gaseous GaCl2(hfac) (name: dichloro(hexafluoroacetylacetonato)gallium) was studied in G0W0@ωB97X-D3(BJ)//ωB97X-D3(BJ), where its binding energy of occupied level 1, counted from the highest, with levels of like energy grouped equals 11.0 eV. Within binary-encounter-Bethe (BEB) theory on G0W0 levels//ωB97X-D3(BJ), gaseous La(iPrCp) (name: (isopropylcyclopentadienyl)lanthanum) (remark: not checked against measurements; a ground state's spin is unsure; spin-contaminated) is found to have an electron-impact TICS at 50 eV of 29.5 Å², an electron-impact TICS at 70 eV of 29.7 Å², an electron-impact TICS at 100 eV of 27.9 Å², an electron-impact TICS at 200 eV of 21.2 Å², an electron-impact TICS at 500 eV of 12.0 Å² and an electron-impact TICS at 1000 eV of 7.21 Å². Within rev-vdW-DF2, subsurface interstitial S under the Ni/Si-terminated NiSi(010) surface (axes b < a < c, 1.7 S atoms/nm², most stable site up to 2.15 Å deep) (remark: metastable, as a structure with a displaced host atom lies over 1 eV lower) is found to have a perpendicular height of sulfur measured from the outermost atoms of the clean surface of -1.34 angstrom, a distance between S and the closest Si atom of 2.12 angstrom, a distance between S and the closest Ni atom of 2.13 angstrom and a Bader charge of the sulfur atom of -0.90 e. Within r2SCAN, an O atom (bonded to 2 Ga and 1 Zn; 3.84 Å from the defect) at an O vacancy (charge +2; the missing O was bonded to 3 Ga; nearest metals Ga at 2.3 Å, Ga at 2.4 Å, Ga at 2.7 Å, Zn at 2.9 Å and Ga at 3.1 Å) in amorphous GaZnO_x (Ga/Zn = 2/1) (remark: such values missed their lab check; a learned potential made the glass; includes a lasting rearrangement of the glass) is found to have a ¹⁷O quadrupolar coupling constant C_Q of -4.85 MHz and an EFG asymmetry parameter η of 0.89. interstitial H near the interface of pseudomorphic Ge on Si(001) (7.3 Å into Ge from interface 1, 2 Ge bonds at q = +1, 1 Ge bonds at q = -1) was studied in HISS (remark: one site in one model; a charge may be bound only by the small cell; the same calculation in HSE06 missed its lab check), where its U_eff (q = 0) equals -0.47 eV. Within PBEsol, Cl_1 on Mo(100) (remark: not checked against measurements) is found to have an adsorption energy relative to the free atom (negative = bound) of -4.871 eV. ZrN (#225) ((110)[1-10] shear at a constant hydrostatic pressure of 8 GPa, other stress components relaxed, stress and strain relative to the hydrostatic state) was studied in r2SCAN (remark: past the first instability in r2SCAN), where its lowest phonon frequency at 14% shear strain (small-supercell wavevectors, translational modes excluded, negative if imaginary) equals -4.13 THz and its lowest phonon frequency at 17.5% shear strain (small-supercell wavevectors, translational modes excluded, negative if imaginary) equals -7.38 THz. the reaction Ru(C2H5)Cp(CO)2* → Ru(C2H5)Cp(CO)* + CO* on Ru(0001) precovered with 5.0 O per nm² (slab area 1.59 × 10⁻¹⁴ cm² per cell) was studied in optB88-vdW//rev-vdW-DF2 (remark: the same calculation in rev-vdW-DF2 missed its lab check on clean surfaces' barriers), where its activation energy (E_a) relative to the adsorbed reactant state equals 0.06 eV, its apparent activation barrier, referenced to the gas-phase reactant equals -2.09 eV and its transition-state destabilization relative to the clean surface, both energies referenced to the gas (positive = less stable) equals 0.50 eV. the gas-phase reaction [AlCl2(OAc)]2 → 2 AlCl2(OAc) was studied in a collision-limit estimate on CCSD(T)//PBE0-D3(BJ) (remark: not checked against measurements), where its common logarithm of an upper bound on the high-pressure-limit rate constant in s⁻¹ at 200 °C equals 3.1, its common logarithm of an upper bound on the high-pressure-limit rate constant in s⁻¹ at 300 °C equals 6.0 and its common logarithm of an upper bound on the high-pressure-limit rate constant in s⁻¹ at 400 °C equals 8.0. A loss peak (mostly the bend of NH bonded to two Si) in the infrared difference spectrum (after less before, reacting groups only, field normal to the surface, 20 cm-1 line width) of the step N-H* + HfI4 → N-HfI3* + HI on β-Si3N4(0001) with surface densities of 6.0 nm⁻² for NH2 and 6.0 nm⁻² for NH (computational cell 1.5 nm² in area) was studied in r2SCAN+rVV10 (remark: not checked against measurements; the product may have lower forms), where its loss of infrared intensity per cell, expressed as that of a single line of equal height equals 41 km/mol. Within RPBE on r2SCAN geometries, K migration by the vacancy mechanism in Ni2Al3 (P-3m1) (on Al's site, paired with a vacancy of Al) (remark: not checked against measurements; an upper bound; activation energies built on it missed their lab check) is found to have a migration energy in the (001) plane of 3.26 eV and an E_m (3D), upper bound of 3.90 eV. the aqueous oxidation of the Ge-Ge bond of Ge(OH)2-Ge on an edge of a ten-atom cage cut from germanium and capped with H, as on a (100) face (a cluster model of germanium) by HO2⁻ (stepwise oxidation mechanism, 3 additional explicit waters, etchant concentration 1 mol/L) was studied in PBE0-D3(BJ)/SMD//B3LYP-D4 (remark: this method missed its lab check; ωB97M-V's barriers for Ge and SiGe are far above those from measured etch rates), where its free energy of activation ΔG_act (25 °C, max. rise from reactants or any prior minimum) equals 56.3 kJ mol⁻¹ and its log10 k (Eyring, per bond, k in s⁻¹, 25 °C, 1 M etchant) equals 2.9. The reaction SiH4(g) + H* → SiH3* + H2(g) (exchange with a surface group; the molecule's Si atom gives one of its own H atoms to the leaving group, and takes the surface's) at a surface N adatom on H-covered 2×2 InN(0001) with adsorbed N adatoms (slab model with a 1.30 nm² lateral cell) was studied in transition-state theory on rev-vdW-DF2//r2SCAN+rVV10 (remark: not checked against measurements; a higher saddle may lie on the way), where its lg(r/s⁻¹) per free surface site, gas → TS, 1 Torr, 400 °C equals -7.5, its lg(r/s⁻¹) per free surface site, gas → TS, 1 Torr, 550 °C equals -4.7, its lg(r/s⁻¹) per free surface site, gas → TS, 1 Torr, 700 °C equals -2.7, its log10 of the rate constant in s⁻¹ from an intermediate at 400 °C equals -8.4, its log10 of the rate constant in s⁻¹ from an intermediate at 550 °C equals -4.0 and its log10 of the rate constant in s⁻¹ from an intermediate at 700 °C equals -1.0. Within r2SCAN, a free-standing 0.65 nm thick (11-20) film of MoP (P-6m2) (4 atomic layers, with 5.6 N atoms/nm² adsorbed in an ordered layer on the top face) (remark: magnetic here, unlike the bulk, perhaps spuriously) is found to have an optimized spacing between layers 1 and 2, counted from the top surface of 1.695 angstrom, an optimized spacing between layers 2 and 3, counted from the top surface of 1.645 angstrom and an optimized spacing between layers 3 and 4, counted from the top surface of 1.562 angstrom. A W atom (in Cl2OW; bonded to O and 2 Cl, and to 2 Rh of the surface) of reacted WOCl4 (split into Cl2OW (on Rh) and 2 × Cl (on Rh)) on Rh(111) (clean surface) (adsorbed at an areal density of 1.01/nm²) was studied in r2SCAN ΔSCF on r2SCAN+rVV10 geometries (remark: not checked against measurements; other products may be lower; less sure for a transition metal in a compound), where its E_B(W 4f7/2) + φ(adsorbate-free surface) − E_B(W 4f7/2 of gaseous WOCl4, site bonded to O and 4 Cl) equals -4.88 eV, its initial-state part of the W 4f7/2 shift (relative to W bonded to O and 4 Cl in gaseous WOCl4, after adding the adsorbate-free surface's work function) equals -1.70 eV and its final-state (screening) part of the W 4f7/2 shift (relative to W bonded to O and 4 Cl in gaseous WOCl4, after adding the adsorbate-free surface's work function) equals -3.18 eV. Within LAK on r2SCAN geometries, a Zn atom (bonded to 4 O; 3.75 Å from the defect) at an O vacancy holding two H (charge 0; as two H on metals; the missing O was bonded to 4 In; nearest metals In at 2.1 Å, In at 2.3 Å, In at 2.4 Å, In at 2.8 Å and Zn at 3.7 Å) in amorphous InZnO_x (In/Zn = 2/1) (remark: such values missed their lab check; a learned potential made the glass) is found to have a nuclear quadrupole coupling constant C_Q of ⁶⁷Zn of 19.2 MHz.